Simulation summary

Compound, Space group, System, Functional, Remark, Result
skutterudite LaRu4Sb12, -, r²SCAN geometry, LAK + Boltzmann transport with a constant relaxation time, the same calculation in r2SCAN missed its lab check on Hall coefficients for a constant mean free path, ordinary weak-field Hall coefficient at 295 K (negative if electron-like) 22.1 ×10⁻¹⁰ m³/C
reactant complex of the gas-phase ligand exchange Al(CH3)2Cl + AlCl3 → Al(CH3)Cl2 + Al(CH3)Cl2, -, multiplicity = 1, ωB97X-D3(BJ), -, Al-C distance (bond that the reaction breaks) 1.93 Å; Al-C Mayer bond order (bond that the reaction breaks) 1.15; Al-Cl distance (bond that the reaction breaks) 2.23 Å; Al-Cl Mayer bond order (bond that the reaction breaks) 0.76; Al-Cl distance (bond that the reaction forms) 2.33 Å; Al-Cl Mayer bond order (bond that the reaction forms) 0.56
gas-phase dissociative ionization e⁻ + TiMeF2 → TiF2⁺ + CH3 + 2 e⁻, -, -, PBE0-D3(BJ)//ωB97X-D3(BJ), not checked against measurements, thermochemical threshold energy at 0 K 10.61 eV
"β-Si3N4(0001) with 6.0 OH and 6.0 NH per nm², carrying the product of Ru(dmbd)(CO)3 → Ru(dmbd)(CO)2* + CO", -, "H2 adsorbed, 1.50 nm² cell", transition-state theory on HSE06-D3(BJ)//r2SCAN+rVV10, not checked against measurements; the slab has a lower form, Arrhenius activation energy of molecular desorption (250 °C) 0.00 eV; log10 of the rate constant of molecular desorption in s⁻¹ (150 °C) 12.7; log10 of the rate constant of molecular desorption in s⁻¹ (250 °C) 12.7; log10 of the rate constant of molecular desorption in s⁻¹ (350 °C) 12.7; log10 of the rate constant of molecular desorption in s⁻¹ (450 °C) 12.7
P-4m2 Si3Ge with 2.5×10²⁰ C atoms/cm³ occupying 2.08% of the Ge positions, -, "ordered alloy phase, periodic dopants in the neutral charge state, undoped r2SCAN lattice vectors, spin-orbit effects omitted", TASK on r2SCAN geometries, not checked against measurements, "dopant scattering potential for electrons (rms matrix element times cell volume, between states 0.38 Å⁻¹ apart and 0.18 eV from the band edge) 130 eV Å³"
wurtzite Al0.75Sc0.25N containing 16.7 at.% lanthanum relative to total cations, -, "(0001) film, +2% biaxial strain, one Al28Sc12La8N48 SQS, single-domain", r2SCAN+rVV10, not checked against measurements, "piezoelectric constant e33 2.52 C/m²; piezoelectric constant e31 -0.57 C/m²; piezoelectric constant e15 -0.42 C/m²; piezoelectric constant e31,f of a clamped film -2.08 C/m²"
lone calcium atom on a free-standing one-layer 1H-TaS2 membrane with one vacant S column (two S atoms missing), -, "initial adsorption site, periodic layer of 46 atoms per supercell", rev-vdW-DF2, -, work function (on the atom's side) 4.87 eV
monoclinic IGZO, "P2/m, No. 10", "N-for-O substitution, Ga and Zn ordered in rows, charge 0, spin 1/2, on the O site with 2 Ga and 2 Zn at a mean 2.03 Å, about Cs symmetry, nucleus: Zn with 1 N at 1.98 Å and 3 O at 1.98 to 2.00 Å, 1.98 Å from the atom with the most spin", DFT-HSE06, -, quadrupole coupling eQVzz/h of ⁶⁷Zn -12.4 MHz; field-gradient asymmetry η 0.31; net spin on the atom (in its Voronoi cell) 0.004 electrons; net s spin on the atom (in its PAW sphere) -0.006 electrons; net p spin on the atom (in its PAW sphere) -0.005 electrons; net d spin on the atom (in its PAW sphere) 0.012 electrons
one Ag atom on free-standing monolayer 1T-TiS2 with one S vacancy in the upper face, -, -, RPBE on r2SCAN+rVV10 geometries, the same calculation in r2SCAN+rVV10 missed its lab check, "binding energy (at its deepest site, against the free atom, positive if bound) 1.34 eV; energy relative to the free atom (at the transition state for passing through) 1.07 eV; energy relative to an adatom on the pristine sheet (at its deepest site) -0.04 eV; energy relative to an adatom on the pristine sheet (at the transition state for passing through) 2.37 eV"
tetragonal molybdenum disilicide, "I4/mmm, No. 139", "random distribution of interstitial hydrogen, 12.2 for every 100 atomic sites of the perfect crystal", DFT-PBEsol, -, typical distance from H to the nearest H 2.87 Å; typical distance from H to the nearest Mo 1.85 Å; typical distance from H to the nearest Si 1.80 Å; typical distance from Mo to the nearest Mo 3.21 Å; typical distance from Mo to the nearest Si 2.56 Å; typical distance from Si to the nearest Si 2.55 Å
amorphous HfO2 with 6.7 OH/nm², -, "reaction O-H* + Hf(NMe2)4 → O-Hf(NMe2)3* + HNMe2 (Hf(NMe2)4 = tetrakis(dimethylamido)hafnium) at a full inhibitor layer of hexamethyldisilazane (bound by SiMe3(NHSiMe3) + H* → SiC3H9* + SiC3H11N; 2.5 per nm²), less one molecule per cell,, lateral cell area 1.19 nm², under 10 Pa of gas", transition-state theory on r2SCAN+rVV10, "not checked against measurements; from a constrained structure, not a true saddle; one patch of a glass that a learned potential made; the separated products may be too high; the top may be a constrained point on the way into the layer; with estimated vibrations", "log10 of the net rate per site in s⁻¹, ignoring competing reactions (150 °C) 4.1; log10 of the net rate per site in s⁻¹, ignoring competing reactions (250 °C) 3.9; log10 of the net rate per site in s⁻¹, ignoring competing reactions (350 °C) 3.0"
clean ruthenium (0001) surface, -, "reaction HfCp(NMe2)3 → C11H22HfN3* + H* (by C-H scission; HfCp(NMe2)3 = (cyclopentadienyl)tris(dimethylamido)hafnium) at a full inhibitor layer of trichloro(propyl)silane (bound by Si(nPr)Cl3 → SiC3H7Cl* + 2 Cl*; 1.3 per nm²), less one molecule per cell,, simulation cell cross-section 1.57 nm²", optB88-vdW//r2SCAN+rVV10, "not checked against measurements; the inhibitors move aside, over an unknown barrier", "transition-state energy (relative to the separated reactants) -2.49 eV; activation barrier (from the adsorbed state) 0.47 eV; shift of the transition-state energy by the inhibitor (inhibited less uninhibited surface, each at its best site) -0.32 eV; reaction energy (from the separated reactants to the adsorbed products) -3.33 eV"
ZnO (P63mc) with Br on 6.25% of the O sites (2.6×10²¹ cm⁻³), -, "periodic array of neutral dopants, at the undoped r2SCAN lattice, no spin-orbit coupling", HSE06 on r2SCAN geometries, this method missed its lab check, optical effective mass along c (undoped host with as many electrons in rigid bands) 0.538 m_e; optical effective mass perpendicular to c (undoped host with as many electrons in rigid bands) 0.557 m_e
V3B4, Immm, -, RPBE//rev-vdW-DF2, not checked against measurements, harmonic enthalpy of formation at 298 K -0.814 eV/atom
one additional O atom incorporated in an amorphous Ti35Al15N50 matrix, -, "mean over cells, most stable site half filled in equilibrium with ideal triplet O2 gas", RPBE on rescaled r2SCAN geometries, "not checked against measurements; a most stable site has a host atom moved to another place, and a lower one may have been missed; a learned potential made the glass", log10 of the gas pressure in bar (25 °C) -138.4; log10 of the gas pressure in bar (100 °C) -108.7; log10 of the gas pressure in bar (400 °C) -56.1
zinc blende GeSi, -, "Ru-for-Si substitution, modeled as ordered, uncharged defect", r2SCAN + T-matrix and Boltzmann transport, "this method missed its lab check; the real, disordered material conducts heat much less well", lattice thermal conductivity at 300 K (1e17 defects/cm³) 127 W/(m K); lattice thermal conductivity at 300 K (1e18 defects/cm³) 124 W/(m K); lattice thermal conductivity at 300 K (1e19 defects/cm³) 102 W/(m K); lattice thermal conductivity at 300 K (1e20 defects/cm³) 55.1 W/(m K); lattice thermal conductivity at 300 K (1e21 defects/cm³) 21.2 W/(m K)
dehydrated amorphous SiO2 surface exposing strained silicon atoms and bearing 1.4 free OH groups per square nanometer, -, "C atom (bonded to 2 H and 2 C; C-C 1.53 Å; one of 2 alike) of intact adsorbed HexSH, 0.69 nm⁻² coverage", r2SCAN+rVV10, "one small patch, and a learned potential made the glass; the surface is metastable, as it has a lower form", shortest bond length C-H 1.09 Å; longest bond length C-H 1.10 Å; height above the adsorbate-free surface's top heavy atom 0.6 Å
monoclinic zirconia, -, "Ge-for-Zr substitution, ground-state configuration in each charge state", DD-r2SCAN, not checked against measurements, "relaxation volume (charge -2, Fermi level at the valence band top) 12.3 Å³; relaxation volume (charge -2, Fermi level at the conduction band bottom) 11.7 Å³; slope of the formation energy with tensile biaxial strain in the (001) plane (charge -2, Fermi level at the valence band top) -174 meV/%; slope of the formation energy with tensile strain under uniaxial stress along [100] (charge -2, Fermi level at the valence band top) -156 meV/%"
"Sn-doped Ge (Fd-3m, 2.0×10²⁰ cm⁻³, 0.463 at.% substitutional Sn)", -, "non-SOC calculation, ordered array of neutral impurities, host at its undoped r2SCAN lattice constants, conduction band edge defined at L", TASK on r2SCAN geometries, not checked against measurements, energy of the conduction valley at Γ relative to the band edge (undoped host) -0.077 eV; change on doping in the energy of the conduction valley at Γ relative to the band edge 0.002 eV; energy of the conduction valley at 0.81 of the way from Γ to X relative to the band edge (undoped host) 0.439 eV; change on doping in the energy of the conduction valley at 0.81 of the way from Γ to X relative to the band edge -0.007 eV
symmetric Σ5 [001] tilt grain boundary on the (210) plane of CsCl-type NiAl containing P in place of Ni, -, solute coverage 1.36 atoms/nm², DFT-r2SCAN, not checked against measurements, segregation energy from the same sort of site in bulk NiAl (negative if bound) (most stable site) -1.49 eV
gas-phase dissociative electron attachment e⁻ + RhMeCl2 → RhCl2 + CH3⁻, -, -, PBE0-D3(BJ)//ωB97X-D3(BJ), not checked against measurements; a ground state's spin is unsure, thermochemical threshold energy at 0 K 2.01 eV
reaction Bi(SH)(g) → Bi(g) + SH(g), -, -, ωB97M-V//ωB97X-D3(BJ), not checked against measurements, bond dissociation energy at 0 K 2.30 eV
hydroxylated α-Al2O3(0001) termination with 15.3 μ-OH/nm², -, "C atom (bonded to H and 2 C; one of 5 alike) of intact adsorbed MgCp2, 0.73 nm⁻² coverage", PBEsol ΔSCF on r2SCAN+rVV10 geometries, "not checked against measurements; partly dissociated, with a bond stretched by over 18%", "core-level C 1s binding-energy shift (relative to C bonded to H, 2 C and Mg in gaseous MgCp2) -2.74 eV"
gas-phase dissociative electron attachment e⁻ + BCl2(NMe2) → BCl2⁻ + NMe2, -, -, B2GP-PLYP-D3(BJ)//ωB97X-D3(BJ), not checked against measurements, thermochemical threshold energy at 0 K 4.12 eV
two-atom system of uncharged Ge and Re in free space, -, "lowest state found, referenced to the free atoms", scalar-relativistic MP2, "not checked against measurements; lacks spin-orbit coupling, which matters here", interaction energy (1 Å apart) 178.1 eV; interaction energy (1.1 Å apart) 112.0 eV; interaction energy (1.2 Å apart) 71.26 eV; interaction energy (1.4 Å apart) 28.32 eV; interaction energy (1.6 Å apart) 9.328 eV; interaction energy (1.8 Å apart) 1.519 eV
4H-silicon carbide, -, "Zr-for-C substitution, 4H crystal with 1E20 cm-3 defects of charge +2, Zr sitting off the k-type C lattice site, carrier-phonon scattering omitted", r2SCAN + T-matrix and Boltzmann transport, this method missed its lab check on dopants that give free carriers; the defect's scattering is probably a little low, lattice thermal conductivity at 300 K (perpendicular to c) 113 W/(m K); lattice thermal conductivity at 300 K (along c) 109 W/(m K)
hexagonal Al3Y, "P63/mmc, No. 194", missing Al atom, DFT-r2SCAN, this method missed its lab check on diffusion in compounds, "migration barrier (in the basal plane) 2.10 eV; activation energy of diffusion, formation plus migration (in the basal plane, stoichiometric crystal at 300 °C) 3.73 eV; migration barrier (along c) 0.90 eV; activation energy of diffusion, formation plus migration (along c, stoichiometric crystal at 300 °C) 2.53 eV"
the gas-phase dissociation Ge(OH)(dmamp) → Ge(OH) + dmamp, -, dmamp: 1-dimethylamino-2-methyl-2-propoxo, r2SCAN-D4//ωB97X-D3(BJ), not checked against measurements, bond dissociation energy at 0 K 4.17 eV
Nb substituting for one Ni atom at a depth of 3.8 Å in Si-terminated NiSi2(111), -, -, r2SCAN+rVV10 on rescaled rev-vdW-DF2 geometries, "the same calculation in rev-vdW-DF2 missed its lab check on pure metals; a whole plane shifted sideways, so it may depend on the slab's size", "substitution energy (Nb taken from solid Nb, Ni returned to ferromagnetic solid Ni) 2.94 eV"
gas-phase atomization of BaH to Ba + H, -, -, r2SCAN-D4//ωB97X-D3(BJ), not checked against measurements, bond dissociation energy at 0 K 2.42 eV
gas-phase reaction PH2(NEt2) → PH3 + EtN=CHMe, -, -, ωB97M(2)//PBE0-D3(BJ), not checked against measurements, activation enthalpy at 298 K (one step) 330.9 kJ/mol
electron-impact ion-pair formation from gas-phase IrF(NH2) giving Ir(NH2)⁺ and F⁻, -, -, B2GP-PLYP-D3(BJ)//ωB97X-D3(BJ), not checked against measurements; a ground state's spin is unsure; spin-contaminated, thermochemical threshold energy at 0 K 9.35 eV